According to HSE, hexagonal B8Ca6La6O27 in P-62m has a theoretical minimum direct band gap of 6.13 eV. At the HSE level, orthorhombic AlCuP4Si2 in Pmn2_1 shows a theoretical minimum direct band gap of 1.33 eV. According to r²SCAN, sillenite-type Bi12O20Si has a theoretical minimum direct band gap of 3.21 eV. According to HSE, MgO6Si2Zn orthopyroxene has a theoretical minimum direct band gap of 5.96 eV.